Calculated properties

amorphous Hf₀.₅Zr₀.₅O₂/amorphous SiO₂ heterostructure, O atom (bonded to 3 Hf at 1.99 to 2.27 Å; 3.3 Å from the defect's centre; 4.3 Å into the amorphous Hf0.5Zr0.5O2 from the interface) at interstitial H (charge -2; spin moment 1 μB; 4.5 Å into the amorphous Hf0.5Zr0.5O2 from the interface) in a stack / HSE06 ΔSCF (remark: atoms' shifts narrowly missed their lab check; one small model of the interface; the mean of any spin-split line; includes a wider rearrangement of the stack) / O 1s core-level shift with respect to the mean binding energy in the interior of a-Hf₀.₅Zr₀.₅O₂ without the defect -0.76 eV
h-BN (monolayer, free-standing), defect: CH₂_N / dielectric-dependent range-separated hybrid r2SCAN (remark: the same atoms are lower as another defect; the conduction band edge is a weakly bound state; such values missed their lab check) / charge-state transition level (+/0) under the CBM 3.94 eV / charge-state transition level (0/−) under the CBM 3.83 eV
a free-standing (001) film of 6 cation layers cut from tetragonal (P42/nmc) Hf0.5Zr0.5O2, indexed on a 3.6 × 3.6 × 5.2 Å cell, Hf and Zr in alternate planes, with 2 H2O taken up on each face per 26 Å² cell / r2SCAN+rVV10 (remark: this method missed its lab check; the bare film is only metastable; it may have no barrier to the lower form; only metastable) / integral adsorption energy per H₂O, starting from the uncovered film (negative for exothermic uptake) -1.450 eV
amorphous Ga-Zn oxide (Ga:Zn = 1:5), Zn atom (bonded to 4 O; to 5 O without the defect; 2.38 Å from the defect) at an O vacancy holding one H (charge +1; as H on metal; the missing O was bonded to 4 Zn; nearest metals Zn at 1.9 Å, Zn at 2.0 Å, Zn at 2.0 Å, Zn at 2.4 Å and Zn at 3.1 Å) / HSE06 on r2SCAN geometries (remark: such values missed their lab check; a learned potential made the glass) / ⁶⁷Zn quadrupole coupling C_Q (eQV_zz/h) 17.7 MHz
BH₂ adsorbed on the Mo(321) surface precovered with 3.0 × 10^14 (CH₃)₃CN/cm², 1.67 nm² cell / rev-vdW-DF2 (remark: the layer rearranges into a lower form than its reference; the search may have missed a lower arrangement of the layer) / net Bader charge of the adsorbate -0.81 e / change in work function due to adsorption 0.01 eV / wavenumber of the stiffest harmonic adsorbate mode 1856 cm⁻¹
lone Ta adatom on 3% biaxially compressed Au(111) / RPBE (remark: the same calculation in r2SCAN+rVV10 missed its lab check on metal adatoms; a lower site may have been missed; the adatom is metastable, as it's lower once it enters or rearranges the surface; functionals disagree on its spin) / adatom binding energy relative to the free atom (negative = bound) -4.603 eV
gas-phase ion-pair formation e⁻ + WCl5(thf) → WCl4(thf)⁺ + Cl⁻ + e⁻, thf: tetrahydrofuran / ωB97M-V//ωB97X-D3(BJ) (remark: not checked against measurements) / thermochemical onset at 0 K 6.47 eV
InP, substitutional Ni on the In site, charge -1, 2 unpaired electrons / PBEsol (remark: its small supercell probably lowers the symmetry; from a small supercell, whose images affect the defect strongly) / nearest-neighbor Ni–P distance (4 P atoms) 2.25 Å
bare cubic TaN(100), distorted, surface N atom (bonded to 4 Ta, and to Zn of the adsorbate; 0.2 Å above the adsorbate-free surface's top heavy atom) beside intact adsorbed ZnEt2, coverage 0.65 per nm² / r2SCAN on r2SCAN+rVV10 geometries (remark: the thin slab distorts; the surface is metastable, as it has a lower form) / ground-state q_Bader(N) -1.62 e / Bader charge on N in the core-hole state, including the charge of the hole -1.39 e
amorphous InGaZnO_x (In/Ga/Zn molar ratio 3/2/1), O atom (bonded to 4 In at 2.08 to 2.18 Å), defect-free, quenched sample 8 / HSE06 on r2SCAN geometries (remark: such values missed their lab check; a learned potential made the glass) / electric quadrupole coupling constant C_Q of the O-17 nucleus -2.05 MHz
am-Zn₂SiO₄ / r2SCAN on r2SCAN+rVV10 cells (remark: a learned potential made the glass) / static dielectric constant 9.92 / electronic dielectric constant 3.15
tetragonal (P4mm) PbTiO₃(001) sandwiched between short-circuited Al(001) electrodes, 16 cation planes thick, ending in TiO2 below and PbO above, fcc Al strained to fit the film, abrupt single-domain model / r2SCAN+rVV10 (remark: not checked against measurements; carriers spilled into the film in r2SCAN+rVV10, so barriers and fields reflect a pinned band edge, not the interface; an electrode reconstructed) / top-electrode voltage needed to cancel the built-in energy bias between the two polarities, to first order 0.38 V
reaction Ru(C2H5)Cp(CO)2(g) + 14 H2O(g) → Ru(s) + 7 CO2(g) + 2 CO(g) + 19 H2(g) / RPBE//rev-vdW-DF2 (remark: this method missed its lab check, putting depositions too far uphill) / E_elec(products) − E_elec(reactants) 7.46 eV / ΔrG at 200 °C, pi = 1 bar for every gas -2.84 eV / ΔrG at 300 °C, pi = 1 bar for every gas -4.27 eV / ΔrG at 400 °C, pi = 1 bar for every gas -5.75 eV
O in-diffusion at Si-terminated tetragonal WSi₂(112), the most weakly bound atom of an adsorbed layer of 4.8 O atoms/nm² (4 per cell), with the others left on the surface, from its most stable site on the surface to that up to 2.15 Å deep / BEEF-vdW on rescaled rev-vdW-DF2 geometries (remark: not checked against measurements; a lower route may have been missed; the saddle leads to a state with another adatom moved; not the effective barrier, as the route passes a lower minimum that would trap the atom) / transition-state energy relative to the initial state, excluding zero-point energy 2.77 eV
otherwise clean AlAs(110), reaction Cl* + H* → HCl(g) (recombinative desorption) at two bonded surface atoms (Al-Cl and As-H), 1.36 nm² cell / RPBE//r2SCAN+rVV10 (remark: not checked against measurements) / ΔE_rxn (to separated products) 1.25 eV / E_adsorbed products − E_reactants, before desorption 1.26 eV / desorption energy E_des of the gaseous product -0.01 eV
Al7BN8 [Cm], interstitial Fe, an ordered alloy / DD-RSH-CAM (remark: a lower state may be missing; less sure for a partly filled d or f shell; this method missed its lab check) / charge-state transition level (−/2−) referenced to the VBM 4.68 eV / charge-state transition level (−/2−) under the CBM 1.21 eV
amorphous indium zinc oxide with an atomic In:Zn ratio of 1:3, O atom (bonded to 3 In and 1 Zn; 3.10 Å from the defect) at interstitial H (charge +1; as a hydroxyl; nearest metals Zn at 2.3 Å, Zn at 2.5 Å, In at 2.6 Å, In at 2.9 Å and Zn at 2.9 Å) / r2SCAN (remark: such values missed their lab check; a learned potential made the glass; includes a lasting rearrangement of the glass) / electric quadrupole coupling constant C_Q of the O-17 nucleus 2.35 MHz / asymmetry parameter η of the electric field gradient tensor 0.78
bare Ir(111), Ga atom (in C2H5Ga; bonded to C, and to 3 Ir of the surface) of reacted GaEt3 (split into C2H5Ga (on Ir) and 2 × C2H5 (on Ir)), coverage 0.98 per nm² / r2SCAN on r2SCAN+rVV10 geometries (remark: other products may be lower) / ground-state q_Bader(Ga) 0.87 e / Bader charge on Ga in the core-hole state, including the charge of the hole 0.84 e / core-hole-induced increase in the adsorbate's Bader electron count (overestimates CT) 1.00
Cl-terminated Si(100)-(2×1), one Cl per dimer atom, etch step Cl(g) → Cl (on its neighbour Si), with the surface's C-Si (the named bond) parted (the first reaction of Cl• near the C-Si dimer bond of (*Si)2(*SiCl)CCl; C in place of the reacting Si atom), 1.18 nm² cell / r2SCAN+rVV10 (remark: its electronic state is in doubt; without the halogen atom's spin-orbit coupling) / zero-point energy correction to the reaction energy, from separated reactants to product 0.04 eV
a regular N atom near the interface of Si4O5N2 on Si(001), 0.6 Å into the Si from interface 1, total charge +1, reaction: H in a bond of the channel → H on the interface's N / HISS (remark: one path at one site in one model; the products have a lower arrangement; not checked against measurements) / reverse reaction barrier 1.36 eV / energy of reaction (final minus initial state) 0.22 eV
hydroxylated hexagonal La₂O₃(0001) with 10.0 × 10¹⁴ OH per cm², band of the O-H stretch of hydrogen-bonded OH bonded to Hf and two La (one mode per cell) at the reacting site after the step O-H* + HfCl4 → O-HfCl3* + HCl, 1.2 nm² cell / PBEsol (remark: not checked against measurements; one of several forms of this termination; the product may have lower forms) / infrared intensity per cell for polarization perpendicular to the surface 3.0 km/mol
Si2N2O [Cmc21], N on O's site next to N on O's site, charge +1, spin 1/2, about Cs symmetry, nucleus: O with 2 Si at 1.62 Å, 4.01 Å from the atom with the most spin / DD-PBE0 on HSE06 geometries / isotropic hyperfine interaction with the oxygen-17 nucleus -0.63 MHz / anisotropic part b of the ¹⁷O hyperfine interaction (A∥ = a_iso + 2b) -0.63 MHz / ¹⁷O nuclear quadrupole coupling e²Qq/h -5.26 MHz / spin density integrated over the atom's Voronoi cell 0.004 electrons
Bi₂O₂Se [No. 139], (101)-oriented surface, anti-ThCr2Si2-type structure, 18.6 Å slab, relaxed in the 1×1 cell, cut between atomic planes 1.10 Å apart, with Bi outermost on both sides, for the Bi atom 2.18 Å below the outermost atom / r2SCAN / z − z_bulk (z along the outward surface normal) 0.22 Å / in-plane displacement from the bulk position 0.19 Å / Bader charge 1.80 e / shortest Bi-O interatomic distance 2.153 Å
reactant complex of the gas-phase abstraction Ru(MeCp)2 + NH2 → Ru(cyclo[C(CH2)CHCHCHCH])(MeCp) + NH3, doublet / PW6B95-D3(BJ)//ωB97X-D3(BJ) (remark: not checked against measurements) / ΔH(298 K) relative to separated reactants -8.0 kJ/mol